Simulation summary

Calculations on a substitutional silicon impurity at the zirconium site neighboring a substitutional nitrogen impurity at the oxygen site in monoclinic ZrO2 (charge +2, spin 1/2, on the O site with 3 Zr at a mean 2.09 Å, about C1 symmetry, nucleus: Si with 4 O at 1.71 to 1.79 Å and 1 N at 1.84 Å, part of the defect, 1.84 Å from the atom with the most spin) with DD-PBE0 on HSE06 geometries (remark: the isotropic part lacks core polarization) yield an isotropic ²⁹Si hyperfine coupling a of 22.7 MHz and an axial ²⁹Si hyperfine coupling b (A∥ = a + 2b) of -0.77 MHz.

Calculations on a substitutional bismuth impurity at the silicon site in Si2N2O [No. 36] (charge 0, spin 1/2, about C1 symmetry, nucleus: Si with 1 O at 1.63 Å and 3 N at 1.68 to 1.72 Å, 4.67 Å from the atom with the most spin) with PBEsol on HSE06 geometries (remark: the isotropic part lacks core polarization) yield an isotropic ²⁹Si hyperfine coupling a of 6.74 MHz and an axial ²⁹Si hyperfine coupling b (A∥ = a + 2b) of -0.65 MHz.